Computed values

r2SCAN ΔSCF on r2SCAN+rVV10 geometries gives an N atom (bonded to 2 C and Si) of intact adsorbed SiH(NMe2)3 on clean c-TaN(100) with a distorted structure (adsorbed at a surface density of 0.65 × 10¹⁴ per cm²) (remark: its lab check passed, but had no case like this; the thin slab distorts; the surface is metastable, as it has a lower form; the slab is probably too thin, so it may be 0.4 eV off) an initial-state part of the N 1s shift (relative to the substrate's own line) of -1.05 eV.

PBEsol ΔSCF on HSE06 geometries predicts that an N atom (bonded to 4 Ga at 1.94 to 1.96 Å; 3.2 Å from the defect's centre; 6.1 Å into the GaN from the interface at the N face (000-1) of GaN) at an N vacancy (charge 0; spin moment 1 μB; 6.2 Å into the GaN from the interface at the N face (000-1) of GaN) in a stack of commensurately strained Al0.25Ga0.75N on (0001) GaN (remark: atoms' shifts narrowly missed their lab check; one small model of the interface; the alloy is an ordered stand-in) has an initial-state part of the N 1s shift (relative to the same atom without the defect) of 0.03 eV and a final-state (screening) part of the N 1s shift (relative to the same atom without the defect) of -0.16 eV.

r2SCAN ΔSCF on r2SCAN+rVV10 geometries gives an N atom (in C6H18HfN3; bonded to 2 C and Hf) of the adsorbed product of the step Hf(NMe2)3* → Hf(NMe2)2* + NMe2* (earlier: Hf(NMe2)4 dissociates at its bond to NMe2) on clean Ge(100)-p(2×2) with buckled dimers (adsorbed at a surface density of 0.78 × 10¹⁴ per cm²) (remark: not checked against measurements; the product may have lower forms) an initial-state part of the N 1s shift (relative to N bonded to 2 C and Hf in gaseous Hf(NMe2)4) of 2.34 eV.

r2SCAN ΔSCF on r2SCAN+rVV10 geometries gives an N atom (bonded to 2 C, and to Zn of the surface) of intact adsorbed pyridine on bare zinc-blende ZnS(110) (coverage 0.82 per nm²) (remark: not checked against measurements) an initial-state part of the N 1s shift (relative to N bonded to 2 C in gaseous pyridine) of 2.39 eV.

r2SCAN ΔSCF on r2SCAN+rVV10 geometries predicts that a surface N atom (bonded to 2 Si, and to O of the adsorbate; 3.4 Å below the adsorbate-free surface's top heavy atom) beside reacted O2 (split into O (on N) and O (on Si)) on amorphous Si2N2O (NH2: 1.7 nm⁻², OH: 3.4 nm⁻², NH: 3.4 nm⁻²) (adsorbed at a surface density of 0.85 × 10¹⁴ per cm²) (remark: its lab check passed, but had no case like this; one small patch, and a learned potential made the glass; the surface is metastable, as it has a lower form; other products may be lower) has an initial-state part of the N 1s shift (relative to the substrate's own line) of 2.44 eV.